First-principles data

Fe2CoGaC in P2/m, #10, C-site N, 1 in every 6 substituted by GAM => density of states within about 0.4 eV of the Fermi energy 0.834 states/eV per atom, electron spin polarization in an energy window around EF -55.90 %, total magnetic moment per cell 30.26 Bohr magnetons, maximum atom-resolved spin moment 2.275 Bohr magnetons
cotunnite HfO2 in Pnma, #62 by CAM-B3LYP => computed largest eigenvalue gap in the neighborhood of the Fermi level 8.238 eV, computed E_gap (HOMO-LUMO) 8.238 eV; vs measured: HfO2 (phase not stated): band gap 5.9 eV
AlB2-type UB2, neutral O at an interstitial site, 36-atom host supercell, U-rich regime by r²SCAN => ΔEf -0.50 eV
Cs2CaZn2Se3S in Cm, #8 by PET-OMAD-S+D3(BJ) (machine-learned potential) => E_form -1.27 eV per atom